First-principles data

r2SCAN with semicore states gives an O atom (bonded to 2 In and 1 Ga at 1.89 to 2.18 Å) in InGaZnO<sub>4</sub> (amorphous, low density, 5.24 g/cm³) (defect-free, melt-quenched sample 3) (remark: such values missed their lab check; a learned potential made the glass) a ¹⁷O quadrupole coupling C_Q (eQV_zz/h) of 4.75 MHz.